2L WS$_{2}$ (3R, AbA/BcB) (strain: +2% biaxial, stacking order: bottom → top, anions: uppercase) was studied in r2SCAN+rVV10 (remark: not checked against measurements), where its computed band gap E$_{g}$ equals 1.02 eV.